| formula | symmetry | functional | remark | largest atomic magnetic moment [μB] | net magnetization [T] | magnetic energy difference ΔE = E_other − EFM (lowest-energy other order) [meV per magnetic atom] |
|---|---|---|---|---|---|---|
| Eu2I3Cl | Pmc21, #26 | r2SCAN+rVV10 | the magnetic order is undecided | 6.91 | 0.82 | 1 |